Calculated properties

Q: What does GGA-PBEsol give for BaZrO3 in the perovskite structure with 1 In and 1 F substituting for Zr and O, respectively, per 8 f.u. (0 K clamped monodomain response, lowest-energy atomic arrangement found, zero-stress geometry in Pm, axes a_pc ≤ b_pc ≤ c_pc) (remark: not checked against measurements; the cell is polar, so this may be a frozen ferroelectric's response; its symmetry isn't settled)?
A: The permittivity between fields of ±1 MV/cm (along c) is 50.9, the polarization induced by 1 MV/cm (along c, in the stiffer sense) is 4.41 μC/cm², the energy density stored at 1 MV/cm (along c, in the stiffer sense) is 2.19 J/cm³, the polarization induced by 1 MV/cm (along c, in the softer sense) is 4.43 μC/cm² and the energy density stored at 1 MV/cm (along c, in the softer sense) is 2.20 J/cm³.

Q: What does GGA-PBEsol give for SrZrO3 in the perovskite structure with 1 H_i and 1 Zr-site Ga per 8 f.u. (stress-free P1 cell, most stable ordering found, pseudocubic frame with a ≤ b ≤ c, single-domain state at 0 K, strain held fixed) (remark: not checked against measurements; the cell is polar, so this may be a frozen ferroelectric's response)?
A: The permittivity between fields of ±1 MV/cm (along c) is 39.4, the polarization induced by 1 MV/cm (along c, in the stiffer sense) is 3.40 μC/cm², the energy density stored at 1 MV/cm (along c, in the stiffer sense) is 1.69 J/cm³, the polarization induced by 1 MV/cm (along c, in the softer sense) is 3.40 μC/cm² and the energy density stored at 1 MV/cm (along c, in the softer sense) is 1.70 J/cm³.